First-principles data

PtHfSe₃Te (P1, No. 1) was studied in rVV10 (remark: doubtful: it relaxed to a cell whose proportions differ from the given one's by over 8%), where its DOS near EF (about ±0.4 eV) equals 0.291 states/eV per atom.
Within LDA, MnZnSnCuSe₄ (C2, No. 5) is found to have a DOS near EF (about ±0.4 eV) of 0.238 states/eV per atom, a spin polarisation in the vicinity of the Fermi level of -0.80 % and a maximum local spin moment of 4.378 μB.
Within HSE06, a substitutional oxygen impurity at the fluorine site (O_F) in AgPtF₆ (P3̄1c, No. 163) (2.78% O-doped) is found to have a DOS near EF (about ±0.4 eV) of 0.307 states/eV per atom.
A neutral Sn vacancy in Y10Sn3As3 (P-62m) (32-atom cell) was studied in PBEsol, where its DOS near EF (about ±0.4 eV) equals 0.825 states/eV per atom.